Calculated properties

compound & case & functional & remark & average initial-state O 1s core-level binding energy shift relative to the same atoms in the defect-free structure [eV] \\
\hline
amorphous In-Zn oxide (In:Zn = 5:1) & 10 non-hydroxyl O atoms (those within 4 Å of the defect) at interstitial H (charge -1; as a hydroxyl; nearest metals In at 2.5 Å, In at 2.5 Å, In at 2.6 Å, In at 2.9 Å and In at 2.9 Å) & DFT-r2SCAN & not checked against measurements; a learned potential made the glass; the structure isn't a minimum in HSE06; it may ionize in a larger cell; metals trap two of the electrons, and in HSE06 such forms are almost never as stable as charge +1; includes a lasting rearrangement of the glass; without the cell's charged background, about 0.2 eV higher per unit of positive charge & -0.08 \\